Calculated properties

Calculations on tetragonal In16Fe3Y4 (P4/mmm) with DFT (r2SCAN) yield a mean Bader atomic volume of yttrium of 17.6 Å^3, a mean Bader atomic volume of iron of 15.6 Å^3 and a mean Bader atomic volume of indium of 25.8 Å^3.
With DFT (r2SCAN), we obtain for tetragonal Al6La (P4/nbm) a Re(ε) at 633 nm of -1.8 and an optical dielectric constant (imaginary part, 633 nm) of 34.